Simulation summary

| crystal | case | functional | remark | initial-state chemical shift of the O 1s binding energy from its mean in the defect-free film [eV] | defect-induced initial-state shift in the O 1s binding energy of the same atom [eV] |
|---|---|---|---|---|---|
| InGaZnO₄ in the amorphous phase | O atom (bonded to 1 In and 3 Zn; 2.70 Å from the defect) at interstitial H (charge -1; as H on metal; nearest metals Ga at 1.7 Å, Zn at 1.8 Å, Ga at 2.9 Å, Zn at 2.9 Å and Ga at 3.2 Å) | r2SCAN meta-GGA | not checked against measurements; a learned potential made the glass; usually not the lowest form at this charge; without the cell's charged background, about 0.2 eV higher per unit of positive charge; with the core hole its sign may differ | -0.30 | -0.23 |